Simulation summary

1. BiRbGeS₄ (space group P2₁/c, No. 14): r²SCAN shifted to the HSE06 gap + SOC calculated excess of the optical onset over the energy gap 0.14 eV, photon energy hν at the 10 per micron onset of direct absorption 2.60 eV, coefficient of direct absorption for 589 nm light 0.00 per μm, theoretical maximum power conversion efficiency of a 0.5 μm thick solar cell from direct absorption 14.1 %
2. Zn₂Ni₉Cr (space group P4/mmm, No. 123): r²SCAN unscreened Drude plasma frequency ħω_p 3.48 eV, unscreened plasma energy (minimum over polarisation directions) 2.59 eV, energy of the lowest plasmon mode 11.33 eV, plasmonic quality factor −ε_1/ε_2 at 633 nm 0.69, solar absorptance at zero transmittance 30 %, daylight transmittance of a 10 nm film 18 %
3. nickel manganite (space group P1, No. 1): r²SCAN+U heat of formation -1.78 eV per atom
4. Zn₂PtPd₂ (space group Cmmm, No. 65): r²SCAN volume per atom 14.7 Å³ per atom
5. CuRu₄V₃ (space group R3̄m, No. 166): r²SCAN ρλ product along the least favorable axis 34.9 ×10⁻¹⁶ Ω m²
6. antimonic oxide (space group Cmmm, No. 65): r²SCAN shifted to the HSE06 gap refractive index along the a axis at 589 nm 2.04, n_b(589 nm) 2.06, RI at 589 nm (along c) 1.99 [lab value: Sb2O5 (C2/c): refractive index = 2 (at 589 nm); Sb2O5 (phase not stated): refractive index = 2 (mean index)]
7. PdRbSe (space group C2/m, No. 12): r²SCAN+rVV10 Rb-site V_zz -2.49 ×10²¹ V/m², EFG asymmetry (Rb) 0.01, Rb NQCC (absolute value) 8.05 MHz, highest nuclear quadrupole resonance frequency of rubidium 4.03 MHz, Se-site V_zz -26.3 ×10²¹ V/m², EFG asymmetry (Se) 0.15
8. Ru₃PtY₂Ba₆O₁₈ (space group P3m1, No. 156), 99Ru Mössbauer spectrum: r²SCAN average Mössbauer isomer shift (IS) referenced to ruthenium metal -0.03 mm/s
9. Rb2Po5 (space group C2/m): r²SCAN+rVV10 interband contribution to ε_2 at 0.5 eV 27, interband contribution to ε_2 at 0.75 eV 20, interband contribution to ε_2 at 1 eV 12, interband contribution to ε_2 at 1.25 eV 7.8, interband contribution to ε_2 at 1.5 eV 7.6, interband contribution to ε_2 at 2 eV 15
10. Cu10Fe2Sb4S13 (space group I-42m): r²SCAN effective mass of conduction electrons within the a–b plane 2.0 m0, electron mass parallel to the c-axis 1.9 m0
11. Am₂ZnRaO₅ (space group I4/mcm, No. 140): r²SCAN m_e* 3.70 m0
12. MgLi₂N₂H₂ (space group Pbcn, No. 60): r²SCAN heat of formation -0.69 eV per atom
13. LaAuZn11 (space group C2/m): r²SCAN (remark: metallic, and in good metals electrons carry most of the heat) Pugh's ratio B/G 1.84, longitudinal elastic wave velocity (v_l) 4.37 km s⁻¹, shear wave velocity 2.46 km s⁻¹, mean sound speed 2.73 km s⁻¹, θ_Debye 322 K, minimum phonon thermal conductivity 0.81 W/m·K
14. LaPtZn (space group P-62m): r²SCAN average net Bader charge per La atom 1.50 e, average net Bader charge per Pt atom -1.54 e, average net Bader charge per Zn atom 0.04 e
15. Mn₅C₂ (space group C2/c, No. 15): r²SCAN μ_0M 0.20 T, spin polarization P at the Fermi energy -13 %
16. In₄Au₂Nd (space group Pnma, No. 62): r²SCAN CIE 1976 lightness 84, a* 0.00, CIELAB b* -2, C* (CIELAB color) 2
17. PdIrSrGe₂ (space group P4/nmm, No. 129): r²SCAN modulus of rigidity (G) 28.3 GPa, Young's modulus 78.6 GPa, ν 0.39, mass per unit volume 9.13 g/cc, modulus of hydrostatic compression 117 GPa, universal elastic anisotropy index 1.5
18. MgAgNaBr₄ (space group Imma, No. 74): r²SCAN+rVV10 shifted to the HSE06 gap long-wavelength refractive index 1.83, high-frequency dielectric constant 3.33, 589 nm refractive index 1.87, Δn (long-wavelength limit) 0.018, birefringence (λ = 589 nm) 0.021, Abbe number (ν_d) 29
19. AlY₄Ge₃ (space group Pmm2, No. 25): r²SCAN Y 4d orbital occupancy per atom 2.1, centre of gravity of the occupied Y 4d states with respect to the Fermi energy -1.88 eV, Al 3p orbital occupancy per atom 2.3, centre of gravity of the occupied Al 3p states with respect to the Fermi energy -2.15 eV, Ge 4s orbital occupancy per atom 1.3, centre of gravity of the occupied Ge 4s states with respect to the Fermi energy -8.79 eV
20. V₃Ta₂B₆ (space group Cmmm, No. 65): r²SCAN unscreened Drude plasma frequency ħω_p 4.22 eV, unscreened plasma energy (minimum over polarisation directions) 3.82 eV, solar absorptance at zero transmittance 42 %, daylight transmittance of a 10 nm film 23 %, average interband dielectric loss factor ε″ over the 800–2500 nm band 37
21. Ta₅ScC₅ (space group C2/m, No. 12): r²SCAN interband contribution to ε_2 at 3 eV 14, interband contribution to ε_2 at 5 eV 11
22. Zn₂Cu₂MgSr (space group P3̄m1, No. 164): r²SCAN Sr-site V_zz -4.51 ×10²¹ V/m², EFG asymmetry (Sr) 0.00, Sr NQCC (absolute value) 33.2 MHz, highest nuclear quadrupole resonance frequency of strontium 5.54 MHz, Mg-site V_zz 1.07 ×10²¹ V/m², EFG asymmetry (Mg) 0.00
23. MoKF₄ (space group P1̄, No. 2): r²SCAN+U average net Bader charge per K atom 0.91 e, average net Bader charge per Mo atom 2.18 e, average net Bader charge per F atom -0.77 e
24. Tl3PaU3S8 (space group R-3m): r²SCAN+rVV10 ΔE_hull 66 meV atom⁻¹, E_coh per atom 5.19 eV per atom, mass per unit volume 7.01 g/cc, energy of formation including the spin-orbit interaction -1.377 eV per atom